r2SCAN meta-GGA gives Sc2Mn5B4 (scandium manganese boride) (Fmmm, #69) a calculated electronic band gap of 0.00 eV.
r2SCAN meta-GGA predicts that intermetallic CaMg3Zn3 (P63/m, #176) has an elastic stiffness C11 of 45.6 GPa, an elastic stiffness C12 of 30.2 GPa, an elastic stiffness C13 of 37.6 GPa, an elastic stiffness C33 of 99.1 GPa and an elastic stiffness C44 of 27.6 GPa.
r2SCAN+U shifted to the HSE06 gap gives LiZn2Mn3O8 (C2/m) a refractive index in the long-wavelength limit of 2.27, an optical permittivity ε_opt of 5.16, a 589 nm refractive index of 2.40, a long-wavelength Δn of 0.151, a double refraction for 589 nm light of 0.176 and a photon energy at which the direct absorption coefficient reaches 1 μm⁻¹ of 2.43 eV.
r2SCAN+rVV10 predicts that Au3Ge2Bi2 (C2/m, #12) has a formation energy per atom of 0.12 eV/atom.
r2SCAN meta-GGA predicts that intermetallic Sr2PdPt4Al3 (P-4m2, #115) has a formation energy per atom of -0.94 eV/atom.
r2SCAN meta-GGA predicts that Ti2Ir5ZnB2 (titanium iridium zinc boride) (P4/mbm, #127) has a shortest Ir–B bond length of 2.15 Å, a shortest Ir–Zn bond length of 2.57 Å and a shortest Ti–B bond length of 2.58 Å.
r2SCAN meta-GGA gives the Mössbauer signal from 119Sn nuclei in intermetallic Sc2Au2Sn (P4/mbm, #127) a δIS (Sn, rel. to CaSnO3 or SnO2) of 1.85 mm/s, a quadrupole splitting ΔEQ of Sn of -0.31 mm/s, a Vzz(Sn) of 3.71 ×10²¹ V/m² and a Sn-site field-gradient asymmetry parameter of 0.00.
r2SCAN meta-GGA gives Y6GaAs2Se3 (C2/m, #12) a number of electrons in occupied 4d states per Y atom of 2.0, a number of electrons in occupied 4s states per Ga atom of 1.2, a gallium 4s band centre (filled states only, Fermi level at zero) of -6.07 eV, a number of electrons in occupied 4p states per Ga atom of 2.5, a gallium 4p band centre (filled states only, Fermi level at zero) of -1.17 eV and a number of electrons in occupied 4s states per As atom of 1.5.
r2SCAN meta-GGA predicts that Y2ZnGe2 (C2/m) has a shear modulus μ of 52.7 GPa, a Young's modulus E of 130 GPa, a ν of 0.24, a density of 6.15 g/cm^3, a bulk modulus of elasticity of 82.2 GPa and an AU of 0.19.
r2SCAN meta-GGA predicts that BaRhSn2Ge (I4mm) has a Vzz(Sn) of 24.4 ×10²¹ V/m², a Sn-site field-gradient asymmetry parameter of 0.06, a Vzz(Ge) of -8.03 ×10²¹ V/m², a Ge-site field-gradient asymmetry parameter of 0.00, a magnitude of CQ(Ge) of 38.0 MHz and a highest-frequency Ge NQR line of 6.34 MHz.
r2SCAN meta-GGA predicts that intermetallic HfNiIrPt (Pmmm, #47) has a Fermi-level density of states g(EF) in the presence of SOC of 0.37 per eV per atom and a spin-orbit-corrected cohesive energy E_coh of 6.37 eV/atom.
r2SCAN meta-GGA predicts that intermetallic Ba3Ir4In4 (I-43m, #217) has a bulk elastic modulus of 82 GPa.
r2SCAN meta-GGA gives BaAu6Ge2 (barium gold germanide) (P4/mmm, #123) an elastic stiffness C11 of 122 GPa, an elastic stiffness C12 of 40.4 GPa, an elastic stiffness C13 of 73.4 GPa, an elastic stiffness C33 of 110 GPa, an elastic stiffness C44 of 35.0 GPa and an elastic stiffness C66 of 10.3 GPa.
r2SCAN meta-GGA gives Mg4In7Al (P-3m1) a volume-normalised absorption cross-section of a small spherical particle in water over 400–700 nm of 4.8 μm²/μm³ and a volume-normalised absorption cross-section of a small spherical particle in water over 700–1350 nm of 1.6 μm²/μm³.
r2SCAN+rVV10 shifted to the HSE06 gap predicts that ScInS3 (scandium indium sulfide) (Cmc21, #36) has a photon energy at which the direct absorption coefficient reaches 1 μm⁻¹ of 2.99 eV, a calculated blueshift of the absorption onset from the bandgap of 0.32 eV, a photon energy at which the direct absorption coefficient reaches 10 μm⁻¹ of 3.53 eV, a coefficient of direct absorption for 589 nm light of 0.00 per μm and a limiting efficiency of a 0.5-micrometre-thick solar cell based on the direct absorption spectrum of 4.8 %.
r2SCAN meta-GGA predicts that Ba2Cu3ScO6 (barium copper scandium oxide) (P4/mmm, #123) has an electron density-of-states effective mass of 2.6 m_0, an effective DOS Nc (T = 300 K) of 1e+20 cm^-3, a gap to the next-higher conduction band in the same spin channel of 0.00 eV, a mh* of 3.2 m_0, a density-of-states mass md* for holes of 8.8 m_0 and a VB effective density of states at room temperature of 6.6e+20 cm^-3.
r2SCAN meta-GGA gives SrMg2Zn2Ge2 (strontium magnesium zinc germanide) (R-3m, #166) a shortest Mg–Zn bond length of 2.66 Å, a shortest Zn–Ge bond length of 2.69 Å and a shortest Sr–Ge bond length of 3.29 Å.
r2SCAN+rVV10 shifted to the HSE06 gap gives K6GaAs3 (P21/m) a calculated blueshift of the absorption onset from the bandgap of 0.28 eV, a photon energy at which the direct absorption coefficient reaches 10 μm⁻¹ of 1.97 eV, a coefficient of direct absorption for 589 nm light of 13 per μm and a limiting efficiency of a 0.5-micrometre-thick solar cell based on the direct absorption spectrum of 24.3 %.
r2SCAN+U+rVV10 predicts that KTiCl4 (potassium titanium chloride) (C2/c, #15) has a mean local plus induced spin moment per Ti atom of 1 Bohr magnetons.
r2SCAN meta-GGA gives intermetallic TiRh8Sn2 (Immm, #71) a Vzz(Ti) of -0.79 ×10²¹ V/m², a Ti-site field-gradient asymmetry parameter of 0.73, a magnitude of CQ(Ti) of 4.73 MHz, a highest-frequency Ti NQR line of 0.956 MHz, a Vzz(Sn) of -10.8 ×10²¹ V/m² and a Sn-site field-gradient asymmetry parameter of 0.09.
r2SCAN meta-GGA predicts that K8Pd3H8 (potassium palladium hydride) (C2/m, #12) has an energy above the convex hull of 36 meV/atom, a cohesive energy per atom of 2.26 eV/atom and a density of 2.55 g/cm^3.
r2SCAN+rVV10 predicts that Rb3LaSm2S6 (rubidium lanthanum samarium sulfide) (C2/m, #12) has a number of electrons in occupied 3p states per S atom of 4.9 and a sulfur 3p band centre (filled states only, valence band top at zero) of -1.15 eV.
HSE06 hybrid DFT gives C24H40O2 (P-1, #2) a calculated electronic band gap of 5.42 eV.
r2SCAN+rVV10 gives Ca9Bi3N2 (P-3m1) a formation energy per atom of -1.06 eV/atom.